First-principles data

magnesium oxide (MgO), sodium-hydrogen pair (Na_{Mg}–H_{i}), charge -1, spin 1/2, about C3v symmetry, nucleus: Na with 1 H at 1.84 Å and 6 O at 2.18 to 2.30 Å, part of the defect, 1.84 Å from the atom with the most spin; hybrid DFT (HSE06) (remark: this charge is never the stable one; the isotropic part lacks core polarization); principal ²³Na hyperfine coupling constant (smallest in magnitude) -1.73 MHz; principal component of the sodium-23 hyperfine interaction with the second-largest magnitude -1.73 MHz; ²³Na HFC principal value Ai (largest in magnitude) 12.4 MHz